{"compound": "Cr6FeCoB4", "space_group": "Amm2", "method": "DFT-PBEsol", "calculated E_gap [eV]": 0.00}
{"compound": "Li3NbS2Se2", "space_group": "Cmm2, #35", "system": "+1.6% biaxial strain in the (100) plane", "method": "DFT-PBEsol", "remark": "doubtful", "mh* (harmonic average over directions) [m_e]": 1.780}